Task: estimate the ωB97M-V//PBE0-D3(BJ) result for the gas-phase reaction Si(OMe)3(OtBu) → Si(OH)(OMe)3 + Me2C=CH2 (remark: not checked against measurements).
Answer: activation enthalpy at 298 K (one step) 226.6 kJ/mol, Gibbs energy of activation at 298 K and 1 bar (one step) 223 kJ/mol, Gibbs energy of activation at 500 K and 1 bar (one step) 220 kJ/mol and Gibbs energy of activation at 700 K and 1 bar (one step) 218 kJ/mol

Q: What does r2SCAN-D4//PBE0-D3(BJ) give for the gas-phase reaction TiCp2Et2 → TiCp2HEt + C2H4 (remark: not checked against measurements)?
A: The activation enthalpy at 298 K (one step) is 130.1 kJ/mol.

Q: What does r2SCAN-D4//ωB97X-D3(BJ) give for the gas-phase reaction Si(CH3)3(OCH3) + SiH(NH2)3 → SiH(CH3)3 + Si(NH2)3(OCH3) (second reactant: a molecular model of a hydride on nitride; surface modeled: silicon nitride) (remark: not checked against measurements)?
A: The activation enthalpy at 298 K (from separated reactants, singlet path) is 100.1 kJ/mol.

Q: What does PBE0-D3(BJ) give for the gas-phase reaction Ta(OtBu)5 + H2O → Ta(OH)(OtBu)4 + tBuOH (remark: not checked against measurements; the saddle lies below the separated products; the reactants first form a complex; the barrier from the reactants' complex may be much higher)?
A: The activation enthalpy at 298 K (one step, from separated reactants) is -23.0 kJ/mol and the activation entropy at 298 K and 1 bar (one step, from separated reactants) is -169 J/(mol K).